Formula & Space group & System & Theory & Result \\
\hline
Rb3AuI2 & Immm & - & r²SCAN & directionally averaged hole effective mass (harmonic mean) 3.547 m_e \\
ScGa6AlN8 & P-42m & - & PET-OMAD-S (machine-learned potential) & volume 11.6 Å³/atom \\
Nb$_{6}$PtSn & #200 & - & HSE06 & calculated band-gap energy 0.00 eV \\
InS & #166 & -1% biaxial strain in the (0001) plane & rev-vdW-DF2 & energy difference ΔE with respect to the unstrained lattice 1.554 meV/atom; average in-plane normal stress (+ tensile, − compressive) -0.889 GPa \\